{"formula": "strontium yttrium plutonium oxide (Sr2YPuO6)", "sg": "P21/c", "xc": "HSE06", "calculated smallest direct gap [eV]": 3.11}
{"formula": "intermetallic La2IrZn5", "sg": "Cmcm", "xc": "r²SCAN", "density of states at the Fermi level with spin-orbit coupling [per eV per atom]": 0.61, "binding energy per atom relative to free atoms (SOC included) [eV atom⁻¹]": 3.11}
{"formula": "Sc2CS", "sg": "R-3m", "xc": "r²SCAN", "mean Bader atomic volume of scandium [Å^3]": 9.8, "mean Bader atomic volume of carbon [Å^3]": 18.1, "mean Bader atomic volume of sulfur [Å^3]": 23.4}
{"formula": "intermetallic Ti3RhGa2", "sg": "P4/mmm", "xc": "r²SCAN", "elastic constant C11 [GPa]": 242, "elastic constant C12 [GPa]": 85.5, "elastic constant C13 [GPa]": 104, "elastic constant C33 [GPa]": 205, "elastic constant C44 [GPa]": 82.0, "elastic constant C66 [GPa]": 60.2}
{"formula": "B2Mn5Si", "sg": "I4/mcm", "xc": "r²SCAN", "mean Bader atomic volume of manganese [Å^3]": 10.1, "mean Bader atomic volume of silicon [Å^3]": 13.8, "mean Bader atomic volume of boron [Å^3]": 8.5}
{"formula": "LaScO2Te", "sg": "Cmcm", "xc": "HSE06", "calculated bandgap [eV]": 2.2}
{"formula": "barium zinc aluminum germanide (Ba2Zn3AlGe4)", "sg": "P-4m2", "xc": "r²SCAN", "ħω_p [eV]": 4.48, "Fermi-surface rms average of v_F [×10⁵ m/s]": 9.88, "resistivity–mean free path product (ρλ) [×10⁻¹⁶ Ω m²]": 27.4, "smallest principal plasma frequency [eV]": 0.95, "Drude plasma energy (maximum over directions) [eV]": 5.44, "best-axis ρλ [×10⁻¹⁶ Ω m²]": 18.9}
{"formula": "TiMn3P2", "sg": "C2/m", "xc": "r²SCAN", "enthalpy of formation [eV atom⁻¹]": -0.6}
{"formula": "intermetallic V2GaSn2", "sg": "Cmce", "xc": "r²SCAN", "interband ε_2 at 3 eV": 19, "interband ε_2 at 5 eV": 16}
{"formula": "ZrPd4In3", "sg": "P4/mmm", "xc": "r²SCAN", "n(In 5p) per atom summed over filled states": 2.2, "centre of gravity of the occupied In 5p states with respect to the Fermi energy [eV]": -3.45}
{"formula": "scandium carbide (Sc2C)", "sg": "P-3m1", "xc": "r²SCAN", "largest sphere-integrated spin magnetisation [μB]": 0.10}
{"formula": "F2OTe", "sg": "P21", "xc": "r²SCAN", "elastic constant C46 [GPa]": -5.0}